DFT results

a free-standing (100) film of 6 cation layers cut from antipolar orthorhombic (Pbca) HfO2 (indexed on a 10.0 × 5.2 × 5.0 Å cell, with 1 × (3 O replaced by 2 N) on each face per 26 Å² cell) was studied in one-shot HSE06 on r2SCAN+rVV10 orbitals and geometries (remark: this method missed its lab check; the k-mesh can miss a band edge), where its mean bulk-based ionization potential (IP) of the top and bottom surfaces equals 8.45 eV.

a free-standing (100) slab of antipolar orthorhombic (Pbca) Hf₀.₅Zr₀.₅O₂ with 6 cation layers (Miller indices referred to a 10.0 × 5.2 × 5.1 Å cell, alternating Hf and Zr planes, 1×2 supercell, clean surfaces) was studied in one-shot HSE06 on r2SCAN+rVV10 orbitals and geometries (remark: this method missed its lab check; the k-mesh can miss a band edge), where its mean bulk-based ionization potential (IP) of the top and bottom surfaces equals 8.60 eV.

Within one-shot HSE06 on r2SCAN+rVV10 orbitals and geometries, a polar o-phase (Pca21) ZrO₂ (111) film with 10 layers of metal ions and vacuum on both sides (polarization along c, 1 F⁻ adsorbed on the positive surface and 1 O replaced by F on the negative surface per 46 Å² cell) (remark: this method missed its lab check; the k-mesh can miss a band edge) is found to have an ionisation potential from the bulk valence band maximum at the positively polarised face of 8.22 eV and an ionisation energy from the bulk band edge (polarisation's negative face) of 7.80 eV.